First-principles data

the reaction Mo(C6H6)2* → Mo(cyclo[CCHCHCHCHCH])(C6H6)* + H* on Mo(111)
functional: harmonic transition-state theory on rev-vdW-DF2
remark: this method missed its lab check on barriers; an adsorbate's ring lies on the surface, and has nearly left its metal
log10 of the backward rate constant in s⁻¹ (300 °C, per site at unit coverages): -26.0

bilayer of α-In2Se3-type Ga2Te3 (fourfold side up) on α-In2Se3-type Ga2Te3 (fourfold side down) midway between AbBcA BcAaB and AbBcA CaBbC stacking, sites lettered from the bottom, anions in capitals
functional: r2SCAN+rVV10
remark: not checked against measurements; a layer's own planes slip at some shifts, so it may keep its form only by symmetry
energy relative to AbBcA BcAaB stacking: 18.65 meV per unit cell
interlayer spacing between the facing atomic planes: 3.414 Å

INT3 species formed when aqueous HF2⁻ cleaves the Sc-O bond of the Sc2O3 cluster model ScCl2(H2O)-OSc(OH)2(H2O), 3 further explicit waters, etchant at 1 mol/L, a path on which the metal first binds the new group; at this point: with the bond whole and a new group other than water on the metal
functional: B3LYP-D4/C-PCM
Sc-O distance (bond to the leaving group): 2.350 Å

hydroxyl-covered m-HfO2(-111) with terminal OH at 2.3/nm², bridging OH at 2.3/nm² and H2O at 2.3/nm², surface Hf atom (bonded to 6 O, and to Cl of the adsorbate; 1.9 Å below the adsorbate-free surface's top heavy atom; one of 2 alike) beside reacted SiCl4 (split into Cl3Si (on Hf and O) and Cl (with no bond to the surface)), coverage 0.76 per nm²
functional: HSE06 ΔSCF on r2SCAN+rVV10 geometries
remark: its lab check passed, but had no case like this; other products may be lower; less sure for a transition metal in a compound
core-level Hf 4f7/2 binding-energy shift (relative to the substrate's own line): 0.28 eV

low-cristobalite SiO2(101) (single-silanol coverage: 4.9 nm⁻²), band of the C-H stretch of CH bonded to two C and Hf (5 modes per cell) at the reacting site before the step O-Hf(C5H5)(NMe2)(OH)* + H2O → O-Hf(C5H5)(OH)2* + HNMe2 (earlier: HfCp(NMe2)3 binds at O-H and loses NMe2 as HNMe2, then H2O replaces the grafted group's NMe2 with OH, releasing HNMe2), 1.6 nm² cell
functional: GGA-PBEsol
remark: not checked against measurements
infrared intensity (per cell, field normal to the surface): 2.2 km/mol

reaction 2 Ni(dmap)2(g) + SiH3CH3(g) → Ni2Si(s) + 2 Hdmap(g) + 2 CH3N(CH3)CH2C(CH3)O(g) + 3/2 H2(g) + CH3(g), Hdmap: 1-dimethylamino-2-propanol, dmap: 1-dimethylamino-2-propoxide
functional: r2SCAN+rVV10//rev-vdW-DF2
remark: this method missed its lab check, putting depositions too far uphill
electronic reaction energy: 1.03 eV
reaction free energy with each gas at 1 bar (200 °C): -2.51 eV
reaction free energy with each gas at 1 bar (300 °C): -3.18 eV
reaction free energy with each gas at 1 bar (400 °C): -3.85 eV

chlorinated rutile TiO2(110), with 2.6 terminal Cl and 2.6 bridging Cl per nm², O atom (bonded to Ru, and to Ti of the surface; one of 2 alike) of intact adsorbed RuO4, coverage 0.87 per nm²
functional: HSE06 ΔSCF on r2SCAN+rVV10 geometries
remark: its lab check passed, but had no case like this; less sure, as electrons probably drifted into a level that the hole pulls down
core-level O 1s binding energy (from the vacuum level of the adsorbate-free surface, calibrated to one measured line): 538.38 eV
core-level O 1s binding-energy shift (relative to the substrate's own line): 1.70 eV

amorphous oxide of In and Ga in the atomic ratio 3:1, Ga atom (bonded to 6 O; 2.41 Å from the defect) at two interstitial H from a split H2 (charge 0; as one H on metal and a hydroxyl; the metals nearest to either H are In at 1.9 Å, In at 2.4 Å, Ga at 2.4 Å, In at 2.5 Å and In at 2.9 Å)
functional: r²SCAN
remark: such values missed their lab check; a learned potential made the glass; the sign means little, as η is near 1
quadrupole coupling C_Q of ⁷¹Ga: 12.3 MHz
field-gradient asymmetry η: 0.90

amorphous HfO2 on amorphous InGaZn4O7, Hf atom (bonded to 6 O at 1.96 to 2.26 Å; 3.0 Å from the defect's centre; 3.0 Å into the amorphous HfO2 from the interface) at an O vacancy with added 2 H (charge +4; 1.8 Å into the amorphous HfO2 from the interface) in a stack
functional: HSE06 ΔSCF
remark: atoms' shifts narrowly missed their lab check; one small model of the interface; includes a wider rearrangement of the stack; the passivant doesn't stay bonded at the defect; the frozen core made Hf's shifts 21% too large in test molecules
core-level Hf 4f binding-energy shift (relative to the same atom without the defect): 0.97 eV

zinc-blende SiC, B on the Si site paired with B on the Si site, 3C polytype, charge -1, spin 1/2, about Cs symmetry
functional: PBEsol on HSE06 geometries
net spin on all the B atoms: 0.06 electrons
net spin on all the C atoms: 0.85 electrons
net spin on all the Si atoms: 0.09 electrons

amorphous oxide of In and Ga in the atomic ratio 2:1, In atom (bonded to 6 O; 3.88 Å from the defect) at an O vacancy (charge 0; the missing O was bonded to 1 In and 2 Ga; nearest metals In at 1.5 Å, Ga at 1.9 Å, In at 3.2 Å, Ga at 3.2 Å and Ga at 3.4 Å)
functional: r²SCAN
remark: such values missed their lab check, which had only other elements; a learned potential made the glass; includes a lasting rearrangement of the glass
quadrupole coupling C_Q of ¹¹⁵In: 333 MHz
field-gradient asymmetry η: 0.30

an O vacancy holding one H in amorphous In-Sb oxide (In:Sb = 5:1), mean over sites
functional: r2SCAN + transition-state theory
remark: a learned potential made the glass; not checked against measurements; in r2SCAN it would probably ionise first at some sites
log10 of the lowest-barrier hop's rate per second (charge +1, H moves among the metals, at 100 °C): -9.6
log10 of the lowest-barrier hop's rate per second (charge +1, H moves among the metals, at 250 °C): -3.0
log10 of the lowest-barrier hop's rate per second (charge +1, H moves among the metals, at 400 °C): 0.7

amorphous indium gallium zinc oxide with an atomic ratio of In:Ga:Zn = 5:1:6, In atom (with a share of the trapped electrons; neighbours O at 2.13, 2.27, 2.27, 2.28 and 2.37 Å; nearest metal Zn at 2.94 Å; 2.2 Å from the defect) at an O vacancy (charge 0; the missing O was bonded to 3 In; nearest metals In at 1.5 Å, In at 2.2 Å, In at 2.6 Å, In at 3.5 Å and Zn at 3.5 Å)
functional: r²SCAN
remark: not checked against measurements; a learned potential made the glass; includes a lasting rearrangement of the glass; with the core hole its sign may differ
initial-state In 1s binding-energy shift (relative to its element's mean in the defect-free film): 0.49 eV
initial-state In 1s binding-energy shift (relative to the same atom without the defect): 0.46 eV

a-HfO2/1L-WSe2 heterostructure, O atom (bonded to 3 Hf at 2.14 to 2.23 Å; 5.1 Å from the defect's centre; 2.8 Å into the amorphous HfO2 from the interface) at interstitial H (charge -1; 1.2 Å into the amorphous HfO2 from the interface) in a stack
functional: HSE06 ΔSCF on HSE06+D3(BJ) geometries
remark: atoms' shifts narrowly missed their lab check; one small model of the interface
core-level O 1s binding-energy shift (relative to the mean line inside the amorphous HfO2 without the defect): -0.44 eV

clean Cu2O(111), C atom (in C8H21N2Si; bonded to N and 3 C; one of 2 alike) of reacted SiH2(NHtBu)2 (split into C8H21N2Si (on Cu and O) and OH (with O from the slab, with no bond to the surface)), coverage 0.81 per nm²
functional: PBEsol ΔSCF on r2SCAN+rVV10 geometries
remark: its lab check passed, but had no case like this; another termination may be more stable; the surface is metastable, as it has a lower form; includes a rearrangement of the slab; other products may be lower
core-level C 1s binding energy (from the vacuum level of the adsorbate-free surface, calibrated to one measured line): 291.61 eV

the reaction W(C6H6)2(g) + 9 CH3OH(g) → W(s) + 9 CO(g) + 12 CH4(g)
functional: ωB97M-V with measured sublimation enthalpies
remark: this method missed its lab check
reaction enthalpy at 298 K: -5.14 eV

freestanding anatase-phase (I41/amd) TiO2 nanosheet with (101) faces and 6 cation layers, 2×1 cell, bare, doped with 1 La for Ti and 1 F for O per 39 Å² cell, dopants in the outermost cation layer
functional: LDA on r2SCAN+rVV10 geometries
remark: not checked against measurements
solution energy (taking up hexagonal La2O3 and HF and giving off rutile TiO2 and H2O): -0.943 eV per La
change on doping in the vacuum-level step (face near the dopants minus far face): -1.93 eV

HfZrO4 [P21, no. 4], Pd on the Zr site, an ordered alloy, with the pure elements as reservoirs
functional: HSE
remark: a hybrid suits this metal reservoir poorly; not checked against measurements
formation energy with Fermi level in mid gap: 10.10 eV
most stable charge with Fermi level in mid gap: -2 e
formation energy with Fermi level at valence band top (charge +2): 9.10 eV
formation energy with Fermi level at valence band top (charge 0): 11.13 eV
formation energy with Fermi level at valence band top (charge -1): 13.10 eV
formation energy with Fermi level at valence band top (charge -2): 15.84 eV

2H-MoSe2, K in an interstitial position, in the growth that favours it most, with chemical potentials relative to the elements of -1.52 eV for K
functional: r2SCAN+rVV10 with HSE06 band edges
remark: a lower state may be missing; not converged with the cell's size; not checked against measurements
formation energy with Fermi level at valence band top (charge +1): 1.72 eV
formation energy with Fermi level in mid gap: 2.41 eV

rearranged form of amorphous Si3N4 with NH2 and NH, recoil ejection of Si(NH2) from the surface, kick along the outward normal to the group Si(NH2) as a whole, which has 3 Si-N bonds to the surface and whose Si lies 2.25 Å below the highest atom, 1.16 nm² cell at 0 K, one trajectory after a recoil of 15.18 eV, the departing fragment being the kicked atoms with any ligands that hung on them, less any that have broken away
functional: r2SCAN molecular dynamics
remark: a learned potential made the glass
rise of the departing fragment (at 6.63 fs): 0.52 Å
rise of the departing fragment (at 14.79 fs): 1.06 Å
rise of the departing fragment (at 24.56 fs): 1.51 Å
rise of the departing fragment (at 43.01 fs): 2.02 Å
rise of the departing fragment (at 70.24 fs): 2.52 Å
rise of the departing fragment (at 97.23 fs): 3.02 Å

clean TiN(100) surface, one impact of a neutral 5 eV Cl atom, incident along the normal, aimed at a point 0.1 Å from the highest Ti atom, on a line that passes 0.10 Å from Ti 0.2 Å below the top and 0.10 Å from N 2.2 Å below the top, slab at 0 K
functional: r2SCAN molecular dynamics
remark: not checked against measurements; one trajectory, not a mean
relaxed depth of the Cl that stays (below the host's highest atom, negative above it): -2.4 Å
number of the slab's bonds left broken (between the atoms that remain, after relaxing): 0.00

Ti-doped antipolar orthorhombic Pbca Hf0.5Zr0.5O2 with 12.5% of the cation sites occupied by Ti, clamped to the polar phase's (111) plane at 0% biaxial strain, in its own lowest orientation, one quasi-random Hf14Zr14Ti4O64 cell
functional: GGA-PBEsol
remark: not checked against measurements
energy relative to the polar Pca21 film: -8.2 meV per formula unit

the reaction CH2CH* + O* → C2H2* + OH* on Ir(100)
functional: harmonic transition-state theory on optB88-vdW//rev-vdW-DF2
remark: the same calculation in rev-vdW-DF2 missed its lab check on barriers
log10 of the forward rate constant in s⁻¹ (200 °C, per site at unit coverages): 3.9
log10 of the forward rate constant in s⁻¹ (300 °C, per site at unit coverages): 5.5
log10 of the forward rate constant in s⁻¹ (400 °C, per site at unit coverages): 6.7
log10 of the backward rate constant in s⁻¹ (300 °C, per site at unit coverages): -0.7

pristine (0001) facet of Ru, ordered monolayer of the carboxylic acid C7H5F9O2 (R-COOH → RCOO* + ½ H2, R = 1H,1H,2H,2H-perfluorohexyl)
functional: optB88-vdW on rev-vdW-DF2 geometries
remark: not checked against measurements; a small difference, which magnifies errors
reaction energy per added molecule (on going from 2.27 to 2.65 per nm², negative if favourable): -2.2 eV
reaction energy per added molecule (on going from 2.65 to 3.17 per nm², negative if favourable): -2.0 eV